We ran harmonic transition-state theory on RPBE//rev-vdW-DF2 on the reaction Rh(acac)(CO)2* → Rh(CO)2* + acac* on Rh(111) precovered with 10.2 O per nm² (1.57 nm² cell, acac: acetylacetonate) (remark: a lower path may have been missed; any barrier to entering the layer is left out; may be too fast, as any rise to the separated fragments isn't counted) and found that its log10 of the reactive sticking probability at 300 °C, assuming no blocking by the layer is -25.0.